NaAsTe2 (space group P21)
functional: r²SCAN+rVV10
magnetic moment: 0.00 μB per atom

Cl4HgMn (space group R-3m)
functional: r²SCAN+U+rVV10
remark: the magnetic order is undecided
magnetic moment: 0.83 μB per atom

Cl2O3PoZn2 (space group Pnma)
functional: r²SCAN+rVV10
magnetic moment: 0.00 μB per atom

AgY (space group Cmcm)
functional: r²SCAN+rVV10
magnetic moment: 0.00 μB per atom

BrFSn (space group P4/nmm)
functional: r2SCAN
magnetic moment: 0.00 μB per atom

GeMgNi (space group Pnma)
functional: r2SCAN
magnetic moment: 0.00 μB per atom

CaPd2Ga (space group Fm-3m)
functional: PBEsol
magnetic moment: 0.00 μB per atom

zircon GeO4Th
functional: HSE06
magnetic moment: 0.00 μB per atom

N4Ta3 (space group Pm-3m)
functional: PBE
magnetic moment: 0.00 μB per atom

Bi2CaMn2 (space group P-3m1)
functional: r²SCAN+rVV10
magnetic moment: 0.00 μB per atom

rutile-type O2Zr
functional: r2SCAN
magnetic moment: 0.00 μB per atom

Li8O6Th (space group R-3)
functional: r2SCAN
magnetic moment: 0.00 μB per atom

F7GeLu (space group P2_1/c)
functional: PBE0
magnetic moment: 0.00 μB per atom

AuBrH3N (space group P2_1/m)
functional: r²SCAN+D4
magnetic moment: 0.00 μB per atom

AsInOSr (space group R3m)
functional: r2SCAN
magnetic moment: 0.00 μB per atom

Au2Ra (space group P6/mmm)
functional: r2SCAN
magnetic moment: 0.00 μB per atom

BaCCsFO3 (space group P-6m2)
functional: r2SCAN
magnetic moment: 0.00 μB per atom

Cl2GeY2 (space group R-3m)
functional: r²SCAN+rVV10
magnetic moment: 0.00 μB per atom

AuBiCa (space group P6_3/mmc)
functional: r2SCAN
magnetic moment: 0.00 μB per atom

IrPPd3Pt4 (space group Cmcm)
functional: PBEsol
magnetic moment: 0.00 μB per atom

Na3S3SeV (space group Cc)
functional: r2SCAN
magnetic moment: 0.00 μB per atom

Mo2O8RbSb (space group C2/c)
functional: r²SCAN+rVV10
magnetic moment: 0.00 μB per atom

La3CuCl3 (space group Pm-3m)
functional: r²SCAN+rVV10
magnetic moment: 0.00 μB per atom

NNa2Sr2 (space group P-3m1)
functional: r²SCAN+rVV10
magnetic moment: 0.00 μB per atom